Computed values

## Sb2Te3, Te PKA, quintuple-layer tetradymite, 6 bonded Sb, 140 atoms at 0 K with the r2SCAN+rVV10 lattice, PKA direction roughly 3° from [11-20], 45° from pointing at a bonded neighbour, its line passing 0.2 Å from the Te atom 4.3 Å ahead, a single 22.6 eV recoil event
r2SCAN molecular dynamics results
instantaneous KE of the primary recoil (t = 882.11 fs): 0.13 eV
instantaneous KE of the primary recoil (t = 1324.61 fs): 0.04 eV